1. α-quartz SiO$_{2}$(10$\bar{1}$0) with 7.6 vicinal OH/nm², C atom (bonded to 3 H and Al; C-Al 1.98 Å; one of 2 alike) of intact adsorbed AlMe3, θ = 0.76 nm⁻²: PBEsol ΔSCF on r²SCAN+rVV10 geometries (remark: not checked against measurements) shift in C 1s binding energy from that of C bonded to 3 H and Al in gaseous trimethylaluminum (TMA) -0.72 eV